Computed values

With DFT-r2SCAN, we obtain for ScHfTi2O4 in P2/m (lattice parameters set to ScHfTi2N4 values) a mean NN distance of 2.162 angstrom and a mean O-site bond distance (CN = 6) of 2.187 angstrom.
With r²SCAN+D3(BJ), we obtain for AlPSiS in P3m1 (on the lattice of AlAsSiS) a mean NN distance of 2.310 angstrom and a mean P-site bond distance (CN = 3) of 2.308 angstrom.
With DFT-r2SCAN, we obtain for CsRbCaCl4 in I4mm ((001)-plane biaxial strain: +2.4%, cell clamped out of plane) a mean NN distance of 2.906 angstrom, a shortest Rb–X distance (X in the first shell) of 3.366 angstrom and a maximum first-shell Rb–neighbour separation r_max of 3.889 angstrom.
Calculations on NbTaSi2C4 in P3m1 (-2.4% uniaxial deformation along [11-20], cell otherwise fixed) with DFT-r2SCAN yield a mean NN distance of 1.940 angstrom, a shortest Nb–X distance (X in the first shell) of 2.029 angstrom and a maximum first-shell Nb–neighbour separation r_max of 2.198 angstrom.
With r²SCAN+rVV10, we obtain for FeC2N2S2 in C2/m (+1.5% uniaxial deformation along [100], cell otherwise fixed) (remark: not the ground state) a mean NN distance of 1.425 angstrom, a shortest S–X distance (X in the first shell) of 1.645 angstrom and a maximum first-shell S–neighbour separation r_max of 1.645 angstrom.
Calculations on full-Heusler Ba2AuSb ((001)-plane biaxial strain: +4.5%, cell clamped out of plane) with DFT-r2SCAN yield a mean NN distance of 3.687 angstrom, a shortest Ba–X distance (X in the first shell) of 3.687 angstrom and a maximum first-shell Ba–neighbour separation r_max of 3.687 angstrom.
With DFT-r2SCAN, we obtain for RbCu3SSe in P3m1 (lattice parameters set to CsCu3SSe values) a mean NN distance of 2.420 angstrom and a mean Rb-site bond distance (CN = 6) of 3.594 angstrom.
With DFT-r2SCAN, we obtain for alpha-Mg3Sb2 (+1.5% uniaxial deformation along [0001], cell otherwise fixed) a mean NN distance of 2.886 angstrom, a shortest Sb–X distance (X in the first shell) of 2.825 angstrom and a maximum first-shell Sb–neighbour separation r_max of 3.130 angstrom.
With DFT-r2SCAN, we obtain for Ga4AsSb3 in Amm2 (lattice parameters set to In4AsSb3 values) a mean NN distance of 2.735 angstrom and a mean Ga-site bond distance (CN = 4) of 2.793 angstrom.
Calculations on ScInS2 in P63/mmc (-4.5% biaxial strain in the (0001) plane, other dimensions held) with DFT-HSE06 yield a mean NN distance of 2.667 angstrom, a shortest S–X distance (X in the first shell) of 2.538 angstrom and a maximum first-shell S–neighbour separation r_max of 2.538 angstrom.
Calculations on CaPtAgGe2 in F222 (lattice parameters set to SrPtAgGe2 values) with DFT-PBEsol yield a mean NN distance of 2.714 angstrom and a mean Ca-site bond distance (CN = 16) of 3.382 angstrom.
Calculations on BaZrP2O8 in C2/m (lattice parameters set to BaGeP2O8 values) with DFT-HSE06 yield a mean NN distance of 1.654 angstrom and a mean Zr-site bond distance (CN = 6) of 2.044 angstrom.